Simulation summary

Within DFT (LDA), the (11-20) face of rhombohedral ordered Zr0.5Ti0.5N [R-3m] (6.2 Å thin film) is found to have a work function of 3.24 eV.

Within DFT-PBE, Hg2STe [R3m] (remark: doubtful: it includes the strain energy of another functional's geometry) is found to have a ΔE_f of -0.09 eV/atom.

The (010) face of orthorhombic ordered PtGe0.5Si0.5 [Pmc21] (6.0 Å thin film) was studied in DFT-PBEsol, where its work function equals 4.80 eV.

Within MACE-MPA-0 (machine-learned potential), the (010) face of monoclinic ordered Ga0.5Al0.5Sb [Cm] (11.2 Å thin film) is found to have a surface energy per unit area of 0.25 J/m^2.